According to PET-OMat-S (machine-learned potential), TiVCr2N4 (Pmm2) (at 4.5 GPa) has a V/N of 8.7 Å³/atom.
At the SevenNet-l3i5 (machine-learned potential) level, VRu2O6 (Cmmm, #65) (remark: doubtful: it relaxed to a cell whose proportions differ from the given one's by over 8%) shows a bulk modulus K of 175 GPa.
At the HSE06 level, Rh2Cr (Cm, #8) shows an electronic density of states near the Fermi level (within about 0.2 eV) of 0.743 states/eV per atom.
According to LDA, BaYTi2O6 (P4/mmm) (remark: doubtful: it includes the strain energy of another functional's geometry) has a formation enthalpy of -3.52 eV atom⁻¹.